Simulation summary

Co7Mg4Ge [P-3m1, No. 164] by r²SCAN => V/N 13.5 Å³ per atom
strontium hexagallate magnetoplumbite by HSE => V/N 10.4 Å³ per atom